Formula	Space group	Case	Functional	Result
ordered Mg0.375Zn0.625O	Pmn21, no. 31	temperature: 300	r²SCAN	phonon thermal conductivity κph in the direction where it is highest, from the Boltzmann equation with r2SCAN at 300 K 29.52 W/m-K; r2SCAN-BTE orientationally averaged lattice thermal conductivity at 300 K in the isotopically pure limit 25.51 W/m-K; r2SCAN BTE 4ph share of heat-carrying phonon scattering at T = 300 K 8.3 %; phonon mean free path at 50% cumulative lattice thermal conductivity at 300 K (BTE, r2SCAN) 70.5 nm; κL along a at 300 K (BTE, r2SCAN) 29.52 W/m-K; lattice thermal conductivity along the b axis at 300 K (BTE, r2SCAN) 12.72 W/m-K
Fe5Sn	P-3m1, no. 164	-	phonons alone in PBEsol, with the spins held in order, at 300 K	phonon-limited electron mean free path at 300 K 11.8 nm; ρph(300 K) 12.25 uOhm cm
ScZr3Sb2Te2	P-3m1, no. 164	treated as non-magnetic	r2SCAN+rVV10	cell volume per atom 25.0 A^3/atom
In2Se3	Cmc21, no. 36	-	TASK	theoretical direct–fundamental bandgap difference (TASK) 0.30 eV
Pt2BeGa2	P-3m1, no. 164	(0001) face	GGA-PBEsol	surface formation energy 1.27 J/m²
Hg2SiTe4	I-42m, no. 121	-	HSE	theoretical minimum direct band gap 1.46 eV
Li2BaSiSe4	I-42m, no. 121	(101) face	r2SCAN+rVV10	surface formation energy 0.63 J/m²
GePo	P213, no. 198	-	r2SCAN+rVV10	magnetization M 0.00 μ_B/atom